Simulation summary

When Na₂FeSnS₄ (space group I4̄) is calculated with r2SCAN+rVV10, the electron density-of-states effective mass is 5.1 m_0, the conduction band effective density of states Nc at 300 K is 2.9e+20 cm⁻³, the separation between the lowest conduction band and the next one of the same spin is 0.12 eV, the absolute energy difference between the majority- and minority-spin conduction band edges is 0.30 eV, the hole eff. mass is 2.2 m_0 and the density of states effective mass of holes is 4.0 m_0.
We ran r2SCAN+rVV10 on NaTlB2Br8 (space group R-3) and found that its electron density-of-states effective mass is 2.2 m_0, its conduction band effective density of states Nc at 300 K is 8.3e+19 cm⁻³, its ΔE to next CB is 0.22 eV, its hole eff. mass is 6.0 m_0, its density of states effective mass of holes is 12 m_0 and its NV (300 K) is 1.1e+21 cm⁻³.
We ran r2SCAN+rVV10 on SrAu₂SiS₄ (space group I222) and found that its electron density-of-states effective mass is 0.31 m_0, its conduction band effective density of states Nc at 300 K is 4.4e+18 cm⁻³, its ΔE to next CB is 1.83 eV, its hole eff. mass is 0.48 m_0, its density of states effective mass of holes is 0.59 m_0 and its NV (300 K) is 1.1e+19 cm⁻³.
We ran r²SCAN on Rb7Au5O2 (space group Immm) and found that its electron density-of-states effective mass is 0.43 m_0, its conduction band effective density of states Nc at 300 K is 7e+18 cm⁻³, its ΔE to next CB is 1.19 eV, its hole eff. mass is 3.6 m_0, its density of states effective mass of holes is 5.3 m_0 and its NV (300 K) is 3.1e+20 cm⁻³.
We ran r²SCAN on CaLaGa₃OS₆ (space group P2₁) and found that its electron density-of-states effective mass is 0.75 m_0, its conduction band effective density of states Nc at 300 K is 1.6e+19 cm⁻³, its ΔE to next CB is 0.25 eV, its hole eff. mass is 2.0 m_0, its density of states effective mass of holes is 4.2 m_0 and its NV (300 K) is 2.2e+20 cm⁻³.
When SrInAlTe₄ (space group P4/nbm) is calculated with r2SCAN+rVV10, the electron density-of-states effective mass is 0.26 m_0, the conduction band effective density of states Nc at 300 K is 3.4e+18 cm⁻³, the ΔE to next CB is 1.47 eV, the hole eff. mass is 0.67 m_0, the density of states effective mass of holes is 1.9 m_0 and the NV (300 K) is 6.6e+19 cm⁻³.
We ran r2SCAN+rVV10 on Rb₂CaPaS₄ (space group P2/m) and found that its electron density-of-states effective mass is 2.0 m_0, its conduction band effective density of states Nc at 300 K is 6.9e+19 cm⁻³, its separation between the lowest conduction band and the next one of the same spin is 0.17 eV, its density of states effective mass of holes is 23 m_0, its NV (300 K) is 2.8e+21 cm⁻³ and its VB1–VB2 splitting in the spin channel of the VBM is 1.98 eV.
When ZnPdF4 (space group I-4) is calculated with r²SCAN, the electron density-of-states effective mass is 2.6 m_0, the conduction band effective density of states Nc at 300 K is 1e+20 cm⁻³, the ΔE to next CB is 4.29 eV, the hole eff. mass is 1.6 m_0, the density of states effective mass of holes is 7.6 m_0 and the NV (300 K) is 5.2e+20 cm⁻³.